We ran PBEsol on AuRb₂Cl in Cmcm (+1.2% uniaxial strain along [010]) and found that its strain energy per atom is 0.347 meV atom⁻¹ and its uniaxial stress (+ tensile, − compressive) is 0.256 GPa.

When NbLi₃O₄ in I4/mmm (+1.5% biaxial strain in the (110) plane, other dimensions held) is calculated with PBEsol, the strain energy per atom is 3.260 meV atom⁻¹ and the mean in-plane stress σ∥ (positive = tensile) is 3.805 GPa.

We ran PET-OMat-S (machine-learned potential) on Sn₂Ge₅Si in P3m1 (+3% uniaxial strain along [0001]) and found that its strain energy per atom is 7.565 meV atom⁻¹ and its uniaxial stress (+ tensile, − compressive) is 3.003 GPa.

When 8H-SiC in P6₃mc (+1.5% uniaxial strain along [0001]) is calculated with r2SCAN, the strain energy per atom is 4.024 meV atom⁻¹ and the uniaxial stress (+ tensile, − compressive) is 8.293 GPa.

When Pt₂PdFe in P4/mmm (-1.5% uniaxial strain along [110]) is calculated with EAM (force field), the strain energy per atom is 2.148 meV atom⁻¹ and the uniaxial stress (+ tensile, − compressive) is -3.353 GPa.

When GaAlNP in P1 (+2.25% uniaxial strain along [100]) is calculated with PET-MAD-S 1.6 (machine-learned potential), the strain energy per atom is 3.798 meV atom⁻¹ and the uniaxial stress (+ tensile, − compressive) is 3.506 GPa.

We ran LDA+U on ZnMg₄S₃Se₂ in R3m (-1% biaxial strain in the (0001) plane) and found that its strain energy per atom is 1.573 meV atom⁻¹ and its mean in-plane stress σ∥ (positive = tensile) is -1.103 GPa.

When chalcopyrite ZnSiN₂ (+3% biaxial strain in the (110) plane) is calculated with PBEsol, the strain energy per atom is 24.19 meV atom⁻¹ and the mean in-plane stress σ∥ (positive = tensile) is 12.22 GPa.